Simulation summary

harmonic transition-state theory on r²SCAN+rVV10//rev-vdW-DF2 gives the reaction ZrCpCl3* + SiI3* → ZrCpCl2* + SiClI3* on Si-terminated ZrSi2(021) (axes c < a < b) (remark: the same calculation in rev-vdW-DF2 missed its lab check on barriers; the saddle has no imaginary mode on a rigid slab; close to its periodic image, so may depend on the cell's size; a lower path, on which other bonds change too, may exist) a 200 °C forward rate constant per site at unit coverages, log10(k/s⁻¹) of -0.2, a 300 °C forward rate constant per site at unit coverages, log10(k/s⁻¹) of 1.9, a 400 °C forward rate constant per site at unit coverages, log10(k/s⁻¹) of 3.3 and a log10 of the reverse rate coefficient in s⁻¹ per surface site at 300 °C, for unit coverages of the reacting species of 8.1. HSE06 ΔSCF on r²SCAN geometries gives an In atom (with a share of the trapped electrons; neighbours O at 2.13, 2.20, 2.22 and 2.37 Å; nearest metal In at 2.88 Å; 4.44 Å from the defect) at interstitial H (charge -1; as a hydroxyl; nearest metals In at 2.5 Å, Ga at 2.7 Å, In at 2.8 Å, In at 2.8 Å and In at 3.1 Å) in In-Ga-O in the amorphous phase (In:Ga at. ratio 3:1) (remark: not checked against measurements; a learned potential made the glass; metals trap two of the electrons, and in HSE06 such forms are almost never as stable as charge +1; without the cell's charged background, about 0.2 eV higher per unit of positive charge) an E$_B$(In 3d) − ⟨E$_B$(In 3d, defect-free film)⟩ of -0.65 eV. HSE06-D3(BJ)//r²SCAN+rVV10 gives the reaction Ti* + 4 F* + 2 H(Me2amd)(g) → Ti vacancy + TiF2(Me2amd)2(g) + 2 HF(g) (Me2amd = N,N'-dimethylacetamidinate) at a top Ti atom (originally bonded to 4 O and 2 F) on fluorinated anatase TiO$_2$(101), with 10.3 F per nm² (1.16 nm² cell) (remark: r2SCAN+rVV10 missed its lab check on which materials etch) an energy change of the overall reaction per etched atom of 4.51 eV. optB86b-vdW on r²SCAN geometries predicts that vacancy-mediated vanadium diffusion in OsAl intermetallic (Pm$\bar{3}$m, cubic) (starting from V on Os's site and a vacancy of Os, whose lowest pair has V moved to Al's site) (remark: not checked against measurements; an upper bound; activation energies built on it missed their lab check) has an E$_m$ (3D) of 2.85 eV and a highest saddle-point energy for solute jumps, relative to the most stable solute–vacancy pair of 1.83 eV.